Computed values

* clean Ru(0001), reaction Ru(dmpd)2 → C14H21Ru* + H* (by C-H scission; Ru(dmpd)2 = bis(2,4-dimethylpentadienyl)ruthenium) at a full inhibitor layer of butanethiol (bound by BuSH → C4H9S* + ½ H2; 5.7 per nm²), less one molecule per cell,, 1.57 nm² cell, gas at 10 Pa: transition-state theory on optB88-vdW//r2SCAN+rVV10 (remark: not checked against measurements; a product has no bond to the surface, and might desorb; an unconfirmed saddle; with estimated vibrations) log10 of the net rate per site in s⁻¹, ignoring competing reactions (150 °C) -25.5, log10 of the net rate per site in s⁻¹, ignoring competing reactions (250 °C) -21.2, log10 of the net rate per site in s⁻¹, ignoring competing reactions (350 °C) -18.2
* thermal ALD of NbSi2 on Si-terminated NbSi2(10-12) from NbH3Cp2, then SiH3CH3, doses: 10 Pa for 2 s then 100 Pa for 10 s, with 5 s purges: a mean-field microkinetic model on r2SCAN+rVV10//rev-vdW-DF2 (worse than guessing on published processes) (remark: this model missed its lab check; the model has no sink for the precursor's carbon, so any that stays limits growth; saturation is unsure, as dense layers rebuild the surface; no growth of NbSi2, with solid Nb6C5 favoured; that may be false, as this functional puts deposition too far uphill) net Nb growth per cycle (100 °C) 0.00 atoms/nm², net Si growth per cycle (100 °C) 0.00 atoms/nm²
* (Ca, Ti)-codoped AlN in the rocksalt structure (12.5% and 12.5% of cation sites, respectively), stress-free, one quasi-random Al36Ca6Ti6N48 cell: HSE06 on r2SCAN+rVV10 geometries (remark: not checked against measurements) highest filled level relative to the wurtzite phase's (aligned at the anions) 0.14 eV, lowest empty level relative to the wurtzite phase's (aligned at the anions) -0.17 eV
* amorphous InGaZnO4 (cooled at 3 K/ps), O atom (bonded to 2 Ga and 1 Zn; 3.31 Å from the defect) at an O vacancy (charge 0; the missing O was bonded to 1 In, 1 Ga and 2 Zn; nearest metals Ga at 1.7 Å, Zn at 1.7 Å, In at 2.6 Å, Zn at 2.8 Å and Ga at 3.7 Å): HSE06 on r2SCAN geometries (remark: such values missed their lab check; a learned potential made the glass) quadrupole coupling C_Q of ¹⁷O 6.30 MHz
* gaseous TiFCl, name: chlorofluorotitanium: ωB97M-V//ωB97X-D3(BJ) (remark: a ground state's spin is unsure) change in the anion's energy on relaxing from the neutral's geometry -0.10 eV
* Si-terminated bare CoSi2(111) surface (outermost trilayer Si-Co-Si), C atom (bonded to H, 2 C and Pt, and to Si of the surface) of intact adsorbed Pt(MeCp)Me3, coverage 0.91 per nm²: RPBE ΔSCF on r2SCAN+rVV10 geometries (remark: not checked against measurements) core-level C 1s binding-energy shift (relative to C bonded to H, 2 C and Pt in gaseous Pt(MeCp)Me3, 1.41, 1.43 and 2.33 Å from its heavy neighbours, after adding the adsorbate-free surface's work function) -0.31 eV
* pristine TiN(100), Si atom (in C3H9Si; bonded to 3 C, and to N of the surface) of the adsorbed product of the step SiMe3Cl → SiMe3* + Cl*, coverage 0.86 per nm²: RPBE ΔSCF on r2SCAN+rVV10 geometries (remark: its lab check passed, but had no case like this; the product may have lower forms) core-level Si 2p3/2 binding energy (from the Fermi level, calibrated to one measured line) 101.50 eV
* the reaction AlHI2* → AlHI* + I* on Cu(111): r2SCAN+rVV10//rev-vdW-DF2 (remark: the same calculation in rev-vdW-DF2 missed its lab check) activation barrier from the adsorbed reactant 0.06 eV, energy of the transition state relative to the gas-phase reactant -2.69 eV
* a free-standing (001) film of 6 cation layers cut from anatase (I41/amd) TiO2, 2×2 cell, with 3 HF taken up on each face per 57 Å² cell: r2SCAN+rVV10 (remark: not checked against measurements) surface energy (mean of both faces, relative to the crystal and free HF at 0 K) -0.22 J/m2, energy change from the bare film (per HF taken up, negative if favorable) -1.870 eV
* a-In–Ga–Zn–O with cation ratio In:Ga:Zn = 4:1:1, O atom (bonded to 3 In and 1 Zn; 3.89 Å from the defect) at interstitial H (charge -1; as H on metal; nearest metals In at 1.8 Å, In at 2.0 Å, In at 2.9 Å, In at 3.0 Å and Ga at 3.0 Å): DFT (r2SCAN) (remark: not checked against measurements; a learned potential made the glass; usually not the lowest form at this charge; without the cell's charged background, about 0.2 eV higher per unit of positive charge; with the core hole its sign may differ) initial-state O 1s binding-energy shift (relative to its element's mean in the defect-free film) -0.16 eV, initial-state O 1s binding-energy shift (relative to the same atom without the defect) 0.03 eV
* TiAl3 in I4/mmm, B hopping between interstitial positions, at the highest saddle for diffusion in three dimensions, B next to 5 Al and 1 Ti, host Al displaced off the lattice sites: DFT (r2SCAN) vibrational energy ħω of B in the fixed host (lower of two modes across the path) 43 meV, vibrational energy ħω of B in the fixed host (higher of two modes across the path) 91 meV
* clean Si(001)-(2×1) apart from the reaction site, reaction In(CH3)2* → InCH3* + CH3* (decomposition of an adsorbed fragment; the group's CH3 moves to a surface Si atom that is three or more bonds from its site, and its In atom bonds to a surface Si atom that is two bonds from its site) at the two atoms of one dimer (Si-In(CH3)2 and Si-CH3), 2.36 nm² cell: RPBE//r2SCAN+rVV10 (remark: r2SCAN+rVV10 missed its lab check on barriers; the path was followed in a higher electronic state; the surface rearranged as it relaxed) activation barrier 0.24 eV, reverse barrier 1.50 eV
* gaseous CoF(OH), name: fluoro(hydroxo)cobalt: CCSD(T)//ωB97X-D3(BJ) (remark: not checked against measurements; spin-contaminated) vertical electron affinity 1.61 eV, adiabatic electron affinity 1.67 eV, anion vertical detachment energy 1.81 eV
* subsurface interstitial O under the ferromagnetic Ni(111) surface, 2.1 O atoms/nm², most stable site up to 2.15 Å deep: rev-vdW-DF2 height of O above the clean surface's top atoms -0.62 Å, distance from O to the nearest Ni 1.83 Å, Bader charge of O -0.98 e, change in the slab's magnetic moment -0.4 μB
* PdSi in Pnma, Pd–vacancy pair on the Si sublattice: DFT (PBEsol) (remark: the same calculation in r2SCAN missed its lab check on diffusion in compounds) migration barrier (along b) 0.66 eV, activation energy of diffusion, formation plus migration (along b, stoichiometric crystal at 300 °C) 3.40 eV, migration barrier counted from the lowest metastable state on its path (along b) 0.43 eV
* amorphous SiO2 with 4.1 OH per nm², reaction O-H* + AlMe2(OiPr) → O-AlMe2* + iPrOH (AlMe2(OiPr) = isopropoxodimethylaluminium) at a full inhibitor layer of bis(dimethylamino)dimethylsilane (bound by SiMe2(NMe2)2 + H* → SiC4H12N* + C2H7N; 2.1 per nm²), 1.45 nm² cell: rev-vdW-DF2//r2SCAN+rVV10 (remark: not checked against measurements; one patch of a glass that a learned potential made; the slab has a lower form; the top may be a constrained point on the way into the layer) transition-state energy (relative to the separated reactants) -0.57 eV
* NiAl in Pm-3m, ledge along [1-10] on the (110)-oriented surface, unreconstructed, one layer high, from the vicinal (2 2 -1) surface with terraces 5.7 Å wide, second lowest-energy edge termination in PBEsol at midway chemical potentials, whose least coordinated atom is Ni with 7 neighbours, with 0.5 fewer Al atoms per period than the crystal and its terraces would have, for the Ni atom with 10 neighbours within 2.98 Å: DFT (PBEsol) outward displacement from the bulk site (normal to the vicinal surface) -0.11 Å, mean change in its bond lengths from the bulk -2.3 %, centre of its occupied d states (relative to the Fermi level) -1.93 eV
* isolated system of one neutral krypton atom and one neutral hafnium atom, lowest electronic state found, spin-unrestricted: scalar-relativistic PBE0 (remark: unlike r2SCAN's) net number of unpaired spins (1.2 Å apart) 2, net number of unpaired spins (1.3 Å apart) 2, net number of unpaired spins (1.4 Å apart) 2, net number of unpaired spins (1.5 Å apart) 2, net number of unpaired spins (1.6 Å apart) 2
* gas-phase reaction cyclo[CH(CH2CH3)CH2CH2CH2CH2CH2] → cyclo[CH(CH2)CH2CH2CH2CH2CH2] + CH3: a collision-limit estimate on ωB97M-V//PBE0-D3(BJ) with Lindemann falloff (remark: not checked against measurements) log10 of an upper bound on the rate constant in s⁻¹ (300 °C, in 100 Pa of N2) -14.9
* gaseous AsBr3⁻, doublet, anion of: arsenic tribromide: ωB97X-D3(BJ) harmonic wavenumber (mode 1 of 6 in ascending order) 16 cm-1, harmonic wavenumber (mode 2 of 6 in ascending order) 67 cm-1, harmonic wavenumber (mode 3 of 6 in ascending order) 93 cm-1, harmonic wavenumber (mode 4 of 6 in ascending order) 155 cm-1, harmonic wavenumber (mode 5 of 6 in ascending order) 164 cm-1, harmonic wavenumber (mode 6 of 6 in ascending order) 298 cm-1
* 3C-SiC, Y replacing C (Y_{C}), charge +3, Y relaxed off the site, no free-carrier scattering, 1e20 defects/cm³, 300 K, relaxation-time approximation: PBEsol (partly with r2SCAN force constants) + T-matrix and Boltzmann transport (remark: the same calculation in r2SCAN missed its lab check on dopants that give free carriers; the defect's scattering is probably a little low; may not be converged in the phonon mesh; from a small supercell, whose images affect the defect strongly) phonon frequency (below which 50% of the heat is carried) 1.8 THz, phonon mean free path (below which 50% of the heat is carried) 2200 nm
* bare NiSi (010) substrate (Pnma axes, b < a, c), C atom (bonded to 3 H and C; 3.0 Å above the adsorbate-free surface's top heavy atom; one of 2 alike) of intact adsorbed AlEt3, coverage 0.89 per nm²: r2SCAN ΔSCF on r2SCAN+rVV10 geometries (remark: its lab check passed, but had no case like this; the thin slab distorts; the surface is metastable, as it has a lower form; at best metastable, as a reacted form is lower) core-level C 1s binding energy (from the Fermi level, calibrated to one measured line) 284.14 eV
* 2H-AlN, As replacing Al (As_{Al}), charge +1, spin 1/2, about Cs symmetry, nucleus: As with 4 N at 1.92 to 2.04 Å, part of the defect, 2.04 Å from the atom with the most spin: r2SCAN on HSE06 geometries (remark: this charge is never the stable one) net spin on the atom (in its Voronoi cell) 0.209 electrons
* a-Si3N4 with 4.3 NH2/nm² and 4.3 NH/nm², F atom (bonded to W, and to Si of the surface) of intact adsorbed WF6, coverage 0.86 per nm²: HSE06 ΔSCF on r2SCAN+rVV10 geometries (remark: not checked against measurements; one small patch, and a learned potential made the glass; the surface is metastable, as it has a lower form; partly dissociated, with a bond stretched by over 18%) core-level F 1s binding-energy shift (relative to F bonded to W in gaseous WF6) -4.24 eV